First-principles data

crystal & space group & system & functional & remark & result & observed \\
\hline
Cd1 S1 Se1 Zn1 & Pmm2 & - & MACE-MPA-0 (machine-learned potential) & - & energy of formation -0.69 eV per atom & - \\
O5 Sn1 W1 & I4mm & - & PET-OMat-S+D3(BJ) (machine-learned potential) & - & volume 19.0 Å³ per atom & - \\
Pd3 Sn1 & P-6m2 & +2.4% biaxial strain in (0001), no Poisson relaxation & SevenNet-0 (machine-learned potential) & - & energy relative to the unstrained cell 12.98 meV/atom; mean in-plane stress, positive in tension 4.648 GPa & - \\
Al1 C1 W1 Zr1 & P-3m1 & P3m1 configuration, 0% heteroatomic pairs & SevenNet-l3i5 (machine-learned potential) & - & volume 15.5 Å³ per atom & - \\
Ag1 Al3 & Cmmm & - & DFT (PBEsol) & - & lattice constant a 5.674 Å; lattice constant b 7.998 Å; lattice constant c 2.868 Å; density 4.818 g/cm³; mean distance to the nearest neighbour 2.837 Å; shortest distance from Al to its first shell of neighbours 2.837 Å & - \\
Al2 Cu3 Ni3 & R3m & external pressure of 3 GPa & r2SCAN meta-GGA & - & volume 11.3 Å³ per atom & - \\
Ga1 Sb1 Te3 & Cc & - & SevenNet-l3i5 (machine-learned potential) & - & shear modulus (Hill average) 4.99 GPa; Young's modulus (Hill average) 13.22 GPa; Poisson's ratio (Hill average) 0.325; longitudinal speed of sound in a polycrystal 1.904 km/s; transverse speed of sound in a polycrystal 0.971 km/s; elastic Debye temperature 98.06 K & - \\
C7 Ge1 Si4 & P-6 & +2.25% shear, axes [11-20] and [1-100] & PBE+D3(BJ) & doubtful: the gap is so narrow that the bands may be inverted & hole mass (harmonic mean over directions) 0.241 m_e & - \\
Hf1 N7 Ti4 V2 & R3m & (0001) in-plane biaxial strain of -1.5% & DFT (PBEsol) & - & strain normal to the (0001) plane 1.244 % & - \\
Cs1 K1 & Pm-3m & (001) in-plane biaxial strain of -2% & PET-OMat-S (machine-learned potential) & - & energy relative to the unstrained cell -0.766 meV/atom; mean in-plane stress, positive in tension 0.023 GPa & - \\
NbAsBr & P3m1 & - & PBE+D3(BJ) & - & energy of formation -0.45 eV per atom & - \\
Hf1 O6 Pb1 Sr2 & Fm-3m & external pressure of 3 GPa & DFT (PBEsol) & doubtful & hole mass (harmonic mean over directions) 1.194 m_e & - \\
Cd1 Cu2 O4 Sn1 & C2/m & - & MACE-MPA-0 (machine-learned potential) & - & energy of formation -1.18 eV per atom & - \\
N3 Nb1 Ti2 & Immm & +0.75% [100] uniaxial strain & PET-OMat-S (machine-learned potential) & - & energy relative to the unstrained cell 0.573 meV/atom; uniaxial stress, positive in tension 2.407 GPa & - \\
Cs2 I6 Li1 Sb1 & Fm-3m & (001) in-plane biaxial strain of +1.5% & DFT (PBEsol) & - & hole mass (harmonic mean over directions) 0.810 m_e; energy relative to the unstrained cell 1.666 meV/atom; mean in-plane stress, positive in tension 0.415 GPa & - \\
In1 Te1 & R3m & - & PBE+D3(BJ) & - & energy of formation -0.27 eV per atom & In1 Te1 (I4/mcm): formation enthalpy -17.2 kcal/mol (298 K) \\